First-principles data

Compound & Space group & System & Theory & Remark & Principal ¹⁴N hyperfine value (smallest in size) [MHz] & Principal ¹⁴N hyperfine value (middle in size) [MHz] & Principal ¹⁴N hyperfine value (largest in size) [MHz] & Core-polarization part of the isotropic ¹⁴N hyperfine coupling [MHz] \\
\hline
alpha-quartz SiO2 & P3221 & N on O's site next to Zr on Si's site, charge +2, spin 1/2, about C1 symmetry, nucleus: N with 1 O at 1.32 Å, 1 Si at 1.79 Å and 1 Zr at 2.17 Å, part of the defect and with the most spin & HSE & - & -0.97 & -2.68 & 93.4 & -31.3 \\
2H-aluminum nitride & - & Li$_{Al}$–V$_{N}$ complex, charge +2, spin 1/2, about Cs symmetry, nucleus: N with 4 Al at 1.89 to 1.90 Å, 2.9 Å from the atom with the most spin, mean of 2 alike & HSE & - & 0.36 & 0.40 & 8.70 & -2.61 \\
BN & F-43m & O on N's site next to S on N's site, charge +1, spin 1/2, about Cs symmetry, nucleus: N with 4 B at 1.53 to 1.58 Å, 4.0 Å from the atom with the most spin & HSE & this charge is never the stable one & 10.8 & 10.8 & 12.5 & -0.27 \\
beta-silicon nitride & P6$_3$/m & C$_{Si}$–Hf$_{Si}$ complex, charge -1, spin 1/2, about Cs symmetry, nucleus: N with 1 C at 1.46 Å and 2 Si at 1.74 to 1.78 Å, 1.46 Å from the atom with the most spin, mean of 2 alike & HSE & - & -1.65 & -2.02 & 7.16 & -1.67 \\
wurtzite gallium(III) nitride & - & Cd$_{Ga}$–V$_{N}$ complex, charge +1, spin 1/2, about Cs symmetry, nucleus: N with 4 Ga at 1.90 to 1.97 Å, 3.65 Å from the atom with the most spin, mean of 2 alike & HSE & this charge is never the stable one & 2.74 & 2.78 & 7.60 & -1.48 \\
baddeleyite (zirconium oxide) & - & N$_{O}$–N$_{O}$ complex, charge -1, spin 1/2, on the O site with 4 Zr at a mean 2.21 Å and the O site with 4 Zr at a mean 2.21 Å, about Ci symmetry, nucleus: N with 4 Zr at 2.12 to 2.27 Å, part of the defect and with the most spin, mean of 2 alike & HSE & this charge is never the stable one & -3.53 & -3.88 & 57.7 & -21.0 \\
rock salt magnesia & - & N$_{O}$–H$_{i}$ complex, charge +1, spin 1/2, about Cs symmetry, nucleus: N with 1 H at 1.02 Å and 6 Mg at 2.17 to 2.30 Å, part of the defect and with the most spin & HSE & - & -16.9 & -17.5 & 89.9 & -35.0 \\
ferroelectric orthorhombic hafnium dioxide & - & N$_{O}$–N$_{O}$ complex, charge -1, spin 1/2, on the O site with 3 Hf at a mean 2.10 Å and the O site with 4 Hf at a mean 2.18 Å, about C1 symmetry, nucleus: N with 3 Hf at 2.10 to 2.17 Å, part of the defect and with the most spin & HSE & this charge is never the stable one; the electron may be partly the host's own & -16.5 & -17.0 & 91.9 & -36.7 \\